DFT results

Task: estimate the HSEsol result for a (110)-oriented surface of chalcopyrite InGaAs2 (8.3 Å thick film).
Answer: ionisation energy 5.4 eV

Task: estimate the PBEsol result for K3ScTa2O9 [P-3m1].
Answer: average DOS within approximately ±0.4 eV of the Fermi level 0.562 states/eV per atom, arithmetic mean of the Voigt and Reuss shear moduli 85.24 GPa, modulus of elasticity (Hill average) 214.8 GPa, C11 255.9 GPa, C12 84.24 GPa and C13 106.2 GPa